compound; space group; theory; remark; lowest optical phonon at the zone centre (negative if imaginary) [cm⁻¹]
Ag3 Au2; Fdd2, no. 43; PET-OMAD-S (machine-learned potential); -; 14.81
Mg2YNi; Cmcm; SevenNet-l3i5 (machine-learned potential); -; 73.87
Cu2 Ga2 Y1; P4/nmm, no. 129; LDA; -; 64.60
Cr1 Mg1 O3; R-3, no. 148; PBEsol; -; 208.5
Ba1 F8 Mo2; Immm, no. 71; PBEsol; not the ground state; 67.26
Ga2Al2NP3; Cm; PBEsol; -; 86.08
Co3 Ni1 Pt4; I4/mmm, no. 139; PBEsol; -; 86.62
C2 Ti1 V1; P6_3/mmc, no. 194; SevenNet-l3i5 (machine-learned potential); -; 136.4
C1 Cr1 Ge1 Mn2; I4/mcm, no. 140; PBEsol; doubtful; 143.4
Co3 Ni1 Pt3; R3m, no. 160; PBEsol; -; 43.18
ordered Mg1.5Zn1.5Ga; Cmcm, no. 63; PET-OMAD-S (machine-learned potential); -; 41.18
Cu5 Ge1; C2/m, no. 12; SevenNet-0 (machine-learned potential); -; 89.45
Mg1 Ni1 Si1; P4/nmm, no. 129; PET-OMat-S (machine-learned potential); -; 150.7
AuIn2SnBi; P3m1; SevenNet-l3i5 (machine-learned potential); -; 19.25
Au2 Ni1 Zn3; P4/mmm, no. 123; PBEsol; -; 55.13
Co1 Ga2 Mg1; P2_1/c, no. 14; PBEsol; -; 69.79
Cd1 Se2 Te2 Zn3; R3m, no. 160; Stillinger-Weber (force field); -; 41.69
Sr2CaIr; Pnma; PBEsol; -; 43.70
La1 Ni1 Pd1 Sb2; P4/nmm, no. 129; PBEsol; -; 25.38
Ni1 V8; I4/mmm, no. 139; MEAM (force field); -; 121.2
CsRbOsO4; I-4; PBEsol; -; 48.45
Fe1 Rh4 Si2; R-3m, no. 166; PET-OMat-S (machine-learned potential); -; 135.7
Ag2 In2 Sn1; P4/mbm, no. 127; PBEsol; -; 29.99
Au1 Ca1 Sr2; Pnma, no. 62; PET-OMAD-S (machine-learned potential); -; 25.21
Se1 Te2 Zn3; P6_3mc, no. 186; PBEsol; -; 22.34
Ag2 Al7; P-31m, no. 162; EAM (force field); -; 81.57
C2 Ga1 Ge1 Ta4; P-6m2, no. 187; SevenNet-l3i5 (machine-learned potential); -; 51.19
Al2 Ge1 S1; I-42d, no. 122; PBEsol; -; 86.25
Ga3 Pt1 Sn2 Y3; P-62m, no. 189; PBEsol; -; 70.78
P2 Zn1; Pna2_1, no. 33; PBEsol; -; 83.65
Cr1 Mn1 Ti1 V1; P4mm, no. 99; SevenNet-0 (machine-learned potential); -; 24.51
Hf2 Ir1 Ta1; P4/mmm, no. 123; SevenNet-l3i5 (machine-learned potential); doubtful: it relaxed to a cell whose proportions differ from the given one's by over 8%; 84.72